DFT results

We ran WC on CuSi2 in P4/mmm, No. 123 and found that its E_form is 0.18 eV atom⁻¹.